crystal & case & functional & remark & total energy minus that of the AbC AcB-stacked structure [meV per unit cell] & vertical separation between the closest atomic planes of neighboring layers [angstrom] & electrostatic potential offset between vacuum plateaus (top minus bottom) [mV] \\
\hline
SnSSe on SnS2 with the S plane at the interface (S-Sn-Se upward), midway between AbC AcB and AbC BaC stacking & stacking listed bottom to top, anions in uppercase, layers strained to a common in-plane lattice constant & r2SCAN+rVV10 & not checked against measurements & 16.02 & 3.183 & 301.0 \\